DFT results

aminated monoclinic HfO2(001) (bridging NH2: 3.8 nm⁻², bridging OH: 3.8 nm⁻²), surface Hf atom (bonded to 6 O, and to O of the adsorbate; 1.6 Å below the adsorbate-free surface's top heavy atom) beside reacted H2O (split into OH (on Hf) and H (on N)), surface concentration Γ = 0.95 nm⁻² by HSE06 ΔSCF on r²SCAN+rVV10 geometries (remark: its lab check passed, but had no case like this; the surface is metastable, as it has a lower form; its calibration, in a metal, may not carry over; other products may be lower; less sure for a transition metal in a compound) -> core-level Hf 4f7/2 binding energy (from the vacuum level of the adsorbate-free surface, calibrated to one measured line) 20.91 eV
ZrO2(-111) (monoclinic, hydroxylated, bridging OH at 4.5 nm⁻²), Hf atom (bonded to 4 O, and to 2 O of the surface) of intact adsorbed Hf(OMe)4, surface concentration Γ = 0.75 nm⁻² by HSE06 ΔSCF on r²SCAN+rVV10 geometries (remark: its lab check passed, but had no case like this; its calibration, in a metal, may not carry over; a bond of the surface opens; less sure for a transition metal in a compound) -> core-level Hf 4f7/2 binding energy (from the vacuum level of the adsorbate-free surface, calibrated to one measured line) 20.92 eV
O-covered Mo(110) (0.50 ML, threefold sites, 2×1), Hf atom (in C9H24HfN3; bonded to 3 N, and to 2 O of the surface) of reacted Hf(NEtMe)4 (split into C9H24HfN3 (on Mo and O) and C3H8N (on Mo)), surface concentration Γ = 0.55 nm⁻² by RPBE ΔSCF on r²SCAN+rVV10 geometries (remark: its lab check passed, but had no case like this; its calibration, in a metal, may not carry over; other products may be lower; less sure for a transition metal in a compound) -> core-level Hf 4f7/2 binding energy (from the Fermi level, calibrated to one measured line) 15.47 eV